DFT results

crystal & symmetry & system & theory & remark & result \\
\hline
zinc-blende cadmium oxide(110) surface & - & thickness t = 9.0 Å & PBE+SOC & - & electron affinity 4.78 eV \\
WMo2 & Fmmm & (010) surface, 11.1 Å film & DFT (PBEsol) & - & density of states within about 0.2 eV of the Fermi level 0.763 states/eV per atom \\
Ir2AlGa & P4/mmm & - & r2SCAN+rVV10 & - & computed band gap 0.00 eV \\
Al2B2N3P(010) surface & Cm, #8 & thickness t = 6.7 Å & r2SCAN meta-GGA & - & electron affinity 3.10 eV \\
CSi5 & P3m1 & Co substituting for Si (site 2 of 5), 1 in 20 & DFT-LDA & - & density of states within about 0.4 eV of the Fermi level 0.241 states/eV per atom \\
molybdenum diphosphide (MoP2) & Cmc21, #36 & (010) face, thickness t = 5.6 Å & r2SCAN meta-GGA & doubtful: it includes the strain energy of another functional's geometry & surface energy 1.35 J/m² \\
LuY2Ni3Sb3 & P3m1 & (11-20) surface, 9.0 Å film & DFT (PBE) & - & electron affinity 3.48 eV \\
palladium ditelluride (PdTe2) & Pa-3, #205 & Ir-on-Pd substitution, 1/8 substitution & DFT (PBE) & - & lattice constant a 6.668 Å; mean distance from the doped site to its 6 nearest neighbours 2.686 Å; change in volume per atom -0.477 % \\
MgCdO2 & P4/mmm, #123 & - & DFT (PBE) & - & volume 11.9 Å³ per atom \\
TiWRh2(110) surface & P4/mmm, #123 & thickness t = 9.8 Å & r2SCAN meta-GGA & - & work function 4.33 eV \\
WSSe & P-3m1, #164 & two-dimensional structure, number of layers: 2 & LDA (VWN) & - & hole mass (harmonic mean over directions) 0.726 m_e \\
CuTaS3(001) surface & Pnma, #62 & thickness t = 5.8 Å & HSE06 hybrid DFT & - & electron affinity 4.80 eV \\